F-43m InSb(110) on Pm-3m Ca3SnO(110) by r2SCAN+rVV10 with HSE06 band edges -> valence band step from the substrate to the film -0.584 eV, conduction band step from the substrate to the film -0.736 eV
ZnSnF6(01-12) [R-3] on SnO2(100) [P42/mnm], fit 2 by r2SCAN+rVV10 with HSE06 band edges -> valence band step from the substrate to the film -1.02 eV, conduction band step from the substrate to the film 2.45 eV
MoO3(100) [Pnma] on YCuS2(100) [Pnma], fit 2 by r2SCAN+rVV10 with HSE06 band edges -> valence band step from the substrate to the film -2.46 eV, conduction band step from the substrate to the film -1.91 eV
Ba4Sb2O(101) [I4/mmm] on KI(100) [Fm-3m] by r2SCAN+rVV10 with HSE06 band edges -> valence band step from the substrate to the film 2.90 eV, conduction band step from the substrate to the film -0.859 eV
F-43m ZnS(110) on I-4 ZnAl2Se4(100) by r2SCAN+rVV10 with HSE06 band edges -> valence band step from the substrate to the film -0.108 eV, conduction band step from the substrate to the film 0.0674 eV
CaF2(111) [Fm-3m] on ZrS2(0001) [P-3m1] by r2SCAN+rVV10 with HSE06 band edges -> valence band step from the substrate to the film -2.74 eV, conduction band step from the substrate to the film 5.08 eV
SnS(100) [Pnma] on InS(100) [Pnnm], fit 3 by r2SCAN+rVV10 with HSE06 band edges -> valence band step from the substrate to the film 1.92 eV, conduction band step from the substrate to the film 1.26 eV
Ge2ON2(100) [Cmc21] on SiO2(101) [P41212], fit 2 by r2SCAN+rVV10 with HSE06 band edges -> valence band step from the substrate to the film 0.718 eV, conduction band step from the substrate to the film -2.38 eV
Ca3SnO(100) [Pm-3m] on SrS(100) [Fm-3m] by r2SCAN+rVV10 with HSE06 band edges -> valence band step from the substrate to the film 3.83 eV, conduction band step from the substrate to the film 0.651 eV
PbS(110) [Fm-3m] on InTaO4(110) [P2/c] by r2SCAN+rVV10 with HSE06 band edges -> valence band step from the substrate to the film 3.17 eV, conduction band step from the substrate to the film -1.74 eV
Li2Te(111) [Fm-3m] on Ge(111) [Fd-3m] by r2SCAN+rVV10 with HSE06 band edges -> valence band step from the substrate to the film -1.47 eV, conduction band step from the substrate to the film 0.783 eV
SiGe(110) [F-43m] on Si(100) [Fd-3m], fit 3 by r2SCAN+rVV10 with HSE06 band edges -> valence band step from the substrate to the film 0.218 eV, conduction band step from the substrate to the film 0.111 eV [experiment: the interface of Si with Si0.5Ge0.5: valence band offset = 360 meV (Si0.5Ge0.5's edge is the higher, film, strained, on unstrained Si (y = 0), error 60 meV, in situ x-ray photoemission), conduction band offset = 30 meV (Si0.5Ge0.5's edge is the higher, film, strained, on unstrained Si (y = 0), error 60 meV, in situ x-ray photoemission)]
TiO2(100) [P42/mnm] on SrZrN2(10-14) [R-3m] by r2SCAN+rVV10 with HSE06 band edges -> valence band step from the substrate to the film -2.76 eV, conduction band step from the substrate to the film -0.533 eV
Zn3P2(001) [P42/nmc] on DyCl3(001) [Cmcm] by r2SCAN+rVV10 with HSE06 band edges (remark: 4f levels left out) -> valence band step from the substrate to the film 4.49 eV, conduction band step from the substrate to the film 0.876 eV
XeF4(100) [P21/c] on MgCN2(11-20) [R-3m] by r2SCAN+rVV10 with HSE06 band edges -> valence band step from the substrate to the film -1.49 eV, conduction band step from the substrate to the film -1.87 eV
Fm-3m SrSe(100) on P-3m1 La2O2Se(01-11) by r2SCAN+rVV10 with HSE06 band edges -> valence band step from the substrate to the film -0.0429 eV, conduction band step from the substrate to the film -0.364 eV
LiNbO2(0001) [P63/mmc] on Ca2Si(100) [Pnma] by r2SCAN+rVV10 with HSE06 band edges -> valence band step from the substrate to the film -1.47 eV, conduction band step from the substrate to the film 0.215 eV
P-4m2 CdZnTe2(112) [zincblende (110)] on Ia-3 Y2O3(110) by r2SCAN+rVV10 with HSE06 band edges -> valence band step from the substrate to the film 2.35 eV, conduction band step from the substrate to the film -1.80 eV
InSe(0001) [P63/mmc] on Rb2PtS2(011) [Immm] by r2SCAN+rVV10 with HSE06 band edges -> valence band step from the substrate to the film -0.695 eV, conduction band step from the substrate to the film -1.98 eV
R-3m GeSb2Te4(0001) on F-43m SiC(110) by r2SCAN+rVV10 with HSE06 band edges -> valence band step from the substrate to the film 1.38 eV, conduction band step from the substrate to the film -0.618 eV
Fm-3m LaP(100) on P-3m1 Hf2N2S(0001) by r2SCAN+rVV10 with HSE06 band edges -> valence band step from the substrate to the film 0.875 eV, conduction band step from the substrate to the film -0.801 eV
GdTaO4(010) [P2/c] on KN3(101) [I4/mcm] by r2SCAN+rVV10 with HSE06 band edges (remark: 4f levels left out) -> valence band step from the substrate to the film -1.13 eV, conduction band step from the substrate to the film -1.05 eV
WS2(0001) [P63/mmc] on GeTe(111) [Fm-3m] by r2SCAN+rVV10 with HSE06 band edges -> valence band step from the substrate to the film -1.04 eV, conduction band step from the substrate to the film 0.180 eV
CaGa4O7(110) [C2/c] on NaLuS2(10-14) [R-3m] by r2SCAN+rVV10 with HSE06 band edges -> valence band step from the substrate to the film -1.83 eV, conduction band step from the substrate to the film -0.597 eV